Calculated properties

When the (10-10) surface of LiC6 in P6/mmm (11.2 Å film) is calculated with PET-OMat-S (machine-learned potential), the surface energy γ is 3.8 J/m2.

We ran r2SCAN+rVV10 on Mn₂P₂As₃BrCl₂ in Cm, No. 8 (remark: doubtful: it includes the strain energy of another functional's geometry) and found that its formation energy per atom is -0.5 eV atom⁻¹.

We ran PBE on ordered Mg₀.₆₂₅Zn₀.₃₇₅O in I4/mmm, No. 139 and found that its calculated bandgap is 2.1 eV.

When a 2D form of NiBr₂ in R-3m, No. 166 (N = 3 layers) is calculated with rVV10, the electron affinity (EA) is 5.5 eV.